First-principles data

strontium- and tin-codoped wurtzite AlN, with 25% and 25% of cation sites occupied, respectively, σ = 0, single SQS configuration, Al24Sr12Sn12N48 by r2SCAN+rVV10 => density (ρ) 4.771 g/cm^3
o-ZrO2:Ce (Pca2₁, 12.5% of cations) with the dopants filling successive neighbouring cation planes stacked along [100], unstrained Zr28Ce4O64 supercell by r2SCAN+rVV10 => density (ρ) 6.167 g/cm^3, effective polar-mode frequency 289 cm-1
tetragonal (P42/nmc) HfO2 with Ca on 3.12% of the cation sites and Mo on 3.12% of the cation sites, stress-free, one quasi-random Hf30CaMoO64 cell by r2SCAN+rVV10 => density (ρ) 10.168 g/cm^3, effective polar-mode frequency 197 cm-1
tetragonal CuAl2 in I4/mcm, no. 140, random distribution of Mg on the Al sublattice, c = 2.9/100 per lattice site, or 4% relative to Al sites only by PBEsol => D_calc 4.46 g/cm^3, ΔV/V0 vs. the defect-free crystal with equal site count (uncertainty ≥ 0.5 percentage points) 0.5 %